Simulation summary

1. amorphous InGaZnO_x (In/Ga/Zn molar ratio 4/2/3), In atom (bonded to 5 O; to 4 O without the defect; 2.53 Å from the defect) at interstitial H (charge +1; as a hydroxyl; nearest metals Zn at 2.4 Å, In at 2.5 Å, Zn at 2.6 Å, In at 2.7 Å and Ga at 3.0 Å): HSE06 on r2SCAN geometries (remark: such values missed their lab check, which had only other elements; a learned potential made the glass) quadrupole coupling constant C_Q of ¹¹⁵In 326 MHz
2. amorphous InGaZnO4 (cooled at 270 K/ps), In atom (bonded to 6 O; 3.91 Å from the defect) at interstitial H (charge -1; as H on metal; nearest metals In at 1.8 Å, Zn at 2.1 Å, In at 2.8 Å, Ga at 3.1 Å and Zn at 3.3 Å): LAK on r2SCAN geometries (remark: such values missed their lab check, which had only other elements; a learned potential made the glass; usually not the lowest form at this charge; includes a lasting rearrangement of the glass) quadrupole coupling constant C_Q of ¹¹⁵In -236 MHz
3. amorphous InGaZnO_x (In/Ga/Zn molar ratio 3/1/1), In atom (bonded to 5 O at 2.07 to 2.22 Å) (the lower in coupling of 2 such), defect-free, melt-quenched sample 2: r2SCAN with semicore states (remark: such values missed their lab check, which had only other elements; a learned potential made the glass) quadrupole coupling constant C_Q of ¹¹⁵In 185 MHz
4. amorphous InGaZnO_x (In/Ga/Zn molar ratio 4/1/1), In atom (bonded to 5 O; 3.18 Å from the defect) at interstitial H (charge -1; as a hydroxyl; nearest metals Ga at 2.5 Å, In at 2.6 Å, In at 2.7 Å, Ga at 2.8 Å and In at 3.1 Å): LAK on r2SCAN geometries (remark: such values missed their lab check, which had only other elements; a learned potential made the glass; metals trap two of the electrons, and in HSE06 such forms are almost never as stable as charge +1; includes a lasting rearrangement of the glass) quadrupole coupling constant C_Q of ¹¹⁵In 298 MHz
5. amorphous InGaZnO_x (In/Ga/Zn molar ratio 2/1/1), In atom (bonded to 5 O; to 4 O without the defect; 2.91 Å from the defect) at an O vacancy holding two H (charge +2; as one H on metal and a hydroxyl; the missing O was bonded to 3 In and 1 Zn; nearest metals Zn at 1.8 Å, In at 2.1 Å, In at 2.4 Å, In at 2.4 Å and Ga at 3.8 Å): LAK on r2SCAN geometries (remark: such values missed their lab check, which had only other elements; a learned potential made the glass) quadrupole coupling constant C_Q of ¹¹⁵In 295 MHz
6. amorphous InGaZnO_x (In/Ga/Zn molar ratio 3/1/2), In atom (bonded to 5 O at 2.04 to 2.24 Å), defect-free, melt-quenched sample 4: DFT-r2SCAN (remark: such values missed their lab check, which had only other elements; a learned potential made the glass) quadrupole coupling constant C_Q of ¹¹⁵In 335 MHz, EFG tensor asymmetry 0.49
7. amorphous In-Zn oxide (In:Zn = 1:1), In atom (bonded to 6 O; 3.74 Å from the defect) at an O vacancy (charge 0; the missing O was bonded to 1 In and 3 Zn; nearest metals Zn at 1.5 Å, Zn at 1.7 Å, Zn at 1.7 Å, Zn at 2.7 Å and In at 3.0 Å): LAK on r2SCAN geometries (remark: such values missed their lab check, which had only other elements; a learned potential made the glass; it may ionize in a larger cell; includes a lasting rearrangement of the glass) quadrupole coupling constant C_Q of ¹¹⁵In -137 MHz
8. amorphous In2O3, In atom (bonded to 6 O at 2.10 to 2.32 Å), defect-free, quenched sample 4: LAK on r2SCAN geometries (remark: such values missed their lab check, which had only other elements; a learned potential made the glass) quadrupole coupling constant C_Q of ¹¹⁵In 183 MHz
9. amorphous InGaZnO_x (In/Ga/Zn molar ratio 10/1/1), In atom (bonded to 6 O; 2.92 Å from the defect) at interstitial H (charge -1; as a hydroxyl; nearest metals In at 2.6 Å, In at 2.7 Å, In at 2.7 Å, In at 2.8 Å and In at 2.9 Å): DFT-r2SCAN (remark: such values missed their lab check, which had only other elements; a learned potential made the glass; it may ionize in a larger cell; metals trap two of the electrons, and in HSE06 such forms are almost never as stable as charge +1) quadrupole coupling constant C_Q of ¹¹⁵In 284 MHz, EFG tensor asymmetry 0.66
10. In-Zn-O in the amorphous phase (In:Zn at. ratio 1:3), In atom (bonded to 6 O; 3.77 Å from the defect) at an O vacancy holding one H (charge -1; as H on metal; the missing O was bonded to 4 Zn; nearest metals Zn at 1.3 Å, Zn at 1.7 Å, Zn at 1.7 Å, Zn at 2.8 Å and In at 3.3 Å): HSE06 on r2SCAN geometries (remark: such values missed their lab check, which had only other elements; a learned potential made the glass; it may ionize in a larger cell; metals trap two of the electrons, and in HSE06 such forms are almost never as stable as charge +1; includes a lasting rearrangement of the glass) quadrupole coupling constant C_Q of ¹¹⁵In -132 MHz
11. amorphous In-Ga-Zn oxide (In:Ga:Zn = 1:1:2), In atom (bonded to 4 O and 1 H; to 5 O without the defect; 1.90 Å from the defect) at an O vacancy holding two H (charge +2; as one H on metal and a hydroxyl; the missing O was bonded to 1 In and 3 Zn; nearest metals Zn at 2.0 Å, Zn at 2.0 Å, In at 2.1 Å, Zn at 2.4 Å and Zn at 3.6 Å): DFT-r2SCAN (remark: such values missed their lab check, which had only other elements; a learned potential made the glass) quadrupole coupling constant C_Q of ¹¹⁵In 192 MHz, EFG tensor asymmetry 0.64
12. amorphous InGaZnO_x (In/Ga/Zn molar ratio 1/2/1), In atom (bonded to 6 O at 2.14 to 2.41 Å), defect-free, melt-quenched sample 2: r2SCAN with semicore states (remark: such values missed their lab check, which had only other elements; a learned potential made the glass) quadrupole coupling constant C_Q of ¹¹⁵In 238 MHz
13. amorphous InGaZnO_x (In/Ga/Zn molar ratio 2/1/2), In atom (bonded to 6 O; 3.34 Å from the defect) at an O vacancy holding one H (charge -1; as H on metal; the missing O was bonded to 3 In and 1 Ga; nearest metals Ga at 1.6 Å, In at 2.2 Å, In at 2.4 Å, In at 2.5 Å and Ga at 3.4 Å): DFT-r2SCAN (remark: such values missed their lab check, which had only other elements; a learned potential made the glass; the structure isn't a minimum in HSE06; it may ionize in a larger cell; metals trap two of the electrons, and in HSE06 such forms are almost never as stable as charge +1) quadrupole coupling constant C_Q of ¹¹⁵In -65 MHz, EFG tensor asymmetry 0.85
14. amorphous In-Ga oxide (In:Ga = 2:1), In atom (neighbours O at 2.07, 2.10, 2.12, 2.26 and 2.36 Å; H at 1.87 Å; nearest metal Ga at 3.04 Å; 1.87 Å from the defect) at interstitial H (charge -1; as H on metal; nearest metals In at 1.9 Å, In at 2.0 Å, In at 2.4 Å, Ga at 2.7 Å and Ga at 3.2 Å): HSE06 on r2SCAN geometries (remark: such values missed their lab check, which had only other elements; a learned potential made the glass; usually not the lowest form at this charge) quadrupole coupling constant C_Q of ¹¹⁵In 126 MHz, EFG tensor asymmetry 0.60